First-principles data

compound	space group	system	method	remark	energy difference ΔE with respect to the P213 phase [meV per atom]
CoAl (cobalt aluminide)	R-3m	-	MS2	doubtful: it includes the strain energy of another functional's geometry	190.6
GeTa	P6_3/mmc	-	MACE-MPA-0 (machine-learned potential)	-	144.4
RuGe	P63/mmc	started as NiAs type	vdW-DF3-opt2	doubtful: it includes the strain energy of another functional's geometry	138.5